Calculated properties

Crystal & Space group & Case & Theory & Remark & Result \\
\hline
O on B's site beside an adatom of H in free-standing monolayer h-BN & - & - & hybrid DFT (HSE06) & the same atoms are lower as another defect; such sites, shapes and spins missed their lab check & d$_{NN}$(H–N), q = -2 1.05 Å; Bader charge of H for the defect in charge state -2 0.53 e \\
Al$_7$BN$_8$ & No. 8 & H at an interstitial site, atomically ordered alloy & DFT (r2SCAN) & - & minimum H–N interatomic distance in charge state +1 1.02 Å; minimum H–Al interatomic distance in charge state -1 1.87 Å \\